Computed values

Formula, Case, Functional, Remark, Result
"Si(100)-(2×1), with one F on each dimer atom", "etch step Cl2(g) → Cl (on a further Si) + Cl (on a further Si), with the surface's Si-Si parted (the first reaction of Cl2 near the Si-Si back bond of (*Si)SiF3; once the site has reacted with 2 F2), 1.18 nm² cell", HSE06-D3(BJ)//r2SCAN+rVV10, r2SCAN+rVV10 missed its lab check on barriers; a lower path may exist; another bond may react more easily, activation barrier (from the adsorbed state) 0.63 eV; transition-state energy (relative to the separated reactants) 0.40 eV; reverse barrier 4.02 eV; overall barrier (largest rise from any state to a later one) 0.63 eV
a-SiO₂ (4.1 OH/nm²) after the reaction O-H* + Mo(NtBu)2(NMe2)2 → O-Mo(NtBu)2(NMe2)* + HNMe2, "reaction Mo(NtBu)2(NMe2)* + H2 → MoH(NtBu)2* + HNMe2, supercell area of 1.45 nm²", HSE06-D3(BJ)//r2SCAN+rVV10, not checked against measurements; one patch of a glass that a learned potential made; the slab has a lower form, activation barrier (from the adsorbed state) 1.25 eV; transition-state energy (relative to the separated reactants) 1.16 eV; reaction energy (from the separated reactants to the adsorbed products) -0.26 eV; reaction energy (from the separated reactants to the separated products) 0.70 eV; desorption energy of the gaseous product 0.96 eV